First-principles data

the gas-phase ion-pair formation e⁻ + PCl2(SMe) → PCl2⁻ + SMe⁺ (rearranged) + e⁻
functional: r2SCAN-D4//ωB97X-D3(BJ)
remark: not checked against measurements
0 K thermochemical limit for the reaction: 9.10 eV

polar o-phase (Pca21) ZrO$_2$ (001) film with 6 layers of metal ions and vacuum on both sides, polar axis c, 1×2 cell, with 2 × (OH⁻ added on the positive face and H⁺ added on the negative face), doped with 2 Sc for Zr and 1 O vacancy per 53 Å² cell, dopants in the outermost cation layer at the polarization's positive face
functional: LDA on r2SCAN+rVV10 geometries
remark: not checked against measurements; includes a lasting rearrangement of the host
scandium dissolution energy (bixbyite Sc$_2$O$_3$ in, monoclinic ZrO$_2$ out): 0.000 eV per Sc

the aqueous cleavage of the Si-O bond of Si(OH)3-OB(OH)2 (a cluster model of borosilicate glass) by water (helped by NH3), 3 further explicit waters, etchant at 1 mol/L, associative path
functional: LC-ωPBE-D3(BJ)/SMD//B3LYP-D4
remark: this method missed its lab check
Gibbs energy of activation at 25 °C taken as the largest increase from the reactants or any preceding minimum: 53.5 kJ/mol
log10 of the pseudo-first-order Eyring rate constant per bond in s⁻¹ at 25 °C and 1 mol/L etchant: 3.4

hydroxylated wurtzite ZnO(0001) (5.6 bridging OH/nm²), band of the antisymmetric Si-C stretch of CH3 bonded to Si (mixed with the rock of CH3 bonded to Si; 2 modes per cell) at the reacting site after the step O-H* + SiMe3(NMe2) → O-SiMe3* + HNMe2, 1.1 nm² cell
functional: r2SCAN+rVV10
remark: the slab has an unscreened polarization field; the product may have lower forms
bond length averaged over the stretching bonds: 1.879 Å
Cartesian IFC between the bonded atoms in the bond direction: 14.0 eV/Å²
fraction of the band's vibrational character from the assigned motion: 57 %